Computed values

r²SCAN predicts that RbAu2 (No. 227) has an energy width of the hyperbolic regime of 0.00 eV, a C* of 16, a CIE L* of 71, a redness (a*) of 12, a colour coordinate b* of 10 and a minimum plasma energy over polarizations of 4.63 eV.
r²SCAN gives Mo3Ir4Sn8 (No. 164) (remark: the magnetic order is undecided) a total magnetic moment per atom of 0.1 μB/atom.
PBEsol predicts that NaSn2P2 (R-3m) has a resistivity ρ at 300 K of 96 uOhm cm.
r2SCAN, of the electrons alone, at long wavelengths predicts that Sn2SeBr2 (No. 12) has a birefringence of 0.490 and a refractive index (RI) of 2.799.
r²SCAN predicts that HgTiO3 (R3c) has a total magnetic moment per atom of 0.0 μB/atom.
In experiments on Mo3Re (phase not stated), the superconducting temperature is 10 K. isotropic Eliashberg theory in PBEsol gives Mo3Re (No. 225) a superconducting critical temperature T_c from the isotropic Eliashberg equations of 12.9 K.
optB86b-vdW predicts that Bi(NH2)Se (Immm) has a V/N of 18 Å³/atom.
HSE06 predicts that Cs2S2O3·H2O (No. 12) has a theoretical minimum direct energy gap of 5.66 eV.